Calculations on a nanosheet of MgP2SnS6 (isotropic in-plane strain of +1.6%) with HSE06@PBE yield a theoretical smallest direct gap of 3.186 eV.